At the PBEsol level, a freestanding sheet of NbS2 (in-plane uniaxial ε = -1%, ⊥ shortest lattice translation) (remark: without LO-TO splitting) shows an ω_max(Γ) of 407 cm-1.
According to r²SCAN, ScAgCuAl (space group F-43m) has a mean density of states in a window of roughly ±0.2 eV centred on EF of 0.369 states/eV per atom, a ⟨vF⟩ of 6.088 10⁵ m/s, a Voigt–Reuss–Hill shear modulus of 38.85 GPa, an isotropic Young's modulus in the Voigt–Reuss–Hill (VRH) scheme of 104.3 GPa, a C11 of 139.2 GPa and a C12 of 96.15 GPa.
According to PET-OMat-S (machine-learned potential), WCo7 (space group Fm-3m) (+1% biaxial strain in the (001) plane) has a mean atomic volume of 11.4 Å^3/atom.
According to MACE-MPA-0 (machine-learned potential), Hf4AuCdC2 (space group P-6m2) has a mean atomic volume of 17.1 Å^3/atom.